{"compound": "CaN2Ti(100) surface", "space_group": "Pmmn, orthorhombic", "system": "3.6 Å film", "method": "HSE06", "electron affinity χ [eV]": 1.35}
{"compound": "rutile TiO2", "space_group": "P42/mnm", "system": "(001) surface, 7.4 Å film", "method": "r2SCAN+rVV10", "remark": "doubtful: it includes the strain energy of another functional's geometry", "surface formation energy [J m-2]": 2.15, "experimental value": "TiO2 (rutile, P42/mnm): mean surface energy = 2.2 J/m² (calorimetry)"}
{"compound": "NSSc2", "space_group": "P6_3/mmc, hexagonal", "system": "neutral N-on-S antisite defect (N_S), 32-atom cell", "method": "r2SCAN", "average outward breathing displacement of the defect's nearest neighbours [Å]": -0.193, "maximum atomic displacement in the host lattice [Å]": 0.193}
{"compound": "Se2V", "system": "Se-site I (I_Se) in a sheet, 4.17% I", "method": "HSE06", "remark": "doubtful", "electron affinity χ [eV]": 5.35}